- orthorhombic ordered PbTe0.5Se0.5 (space group Pmc21): DFT (PBE) (remark: doubtful: it includes the strain energy of another functional's geometry) formation energy -0.5 eV/atom
- HfZr3N4 (space group P4/mmm), -2.4% biaxial strain in the (001) plane: RPBE (remark: doubtful: it includes the strain energy of another functional's geometry) strain energy per atom 42.12 meV atom⁻¹
- ferroselite (iron diselenide), biaxial ε_∥ = -1%, (010) plane: SevenNet-l3i5 (machine-learned potential) frequency of the lowest Γ-point optical mode (negative values denote imaginary frequencies) 120.7 cm⁻¹
- orthorhombic ordered Ge0.5Si0.5O2 (space group Pmn21): PBE+D3 m_e* 0.36 m_0
- PbCl2-type barium iodide, biaxial ε_∥ = +4.5%, (001) plane: DFT (PBE) theoretical band gap E_g 3.6 eV
- monoclinic ordered Sn0.75Si0.25O2 (space group C2/m), biaxial ε_∥ = +0.5%, (001) plane: DFT (r2SCAN) m_e* 0.25 m_0
- trigonal Hf1 S4 Sn1 (space group P3m1), +0.75% [1-100]/[11-20] shear strain: rev-vdW-DF2 (remark: doubtful) m_e* 0.56 m_0
- hexagonal ordered Si0.5Sn0.5 (space group P63mc): GFN1-xTB (tight binding) polycrystalline shear modulus in the Voigt-Reuss-Hill approximation 22.95 GPa, modulus of elasticity (Hill average) 61.44 GPa, structural energy difference relative to the Pmma form 182.8 meV atom⁻¹, Hill-averaged Poisson ratio 0.338, estimated Vickers hardness (empirical correlation) 3.466 GPa, aggregate compressional wave velocity V_P 4.602 km/s